{"formula": "InAlBP3", "sg": "Pmn2_1", "case": "(110)-oriented surface, 10.5 Å thick layer", "xc": "vdW-DF3-opt2", "remark": "doubtful: it includes the strain energy of another functional's geometry", "γ_surf [J m⁻²]": 1.03}
{"formula": "SrTaF7", "sg": "P21/m", "case": "(010) surface, 10.8 Å film", "xc": "HSE12s", "remark": "doubtful: it includes the strain energy of another functional's geometry", "γ_surf [J m⁻²]": 0.25}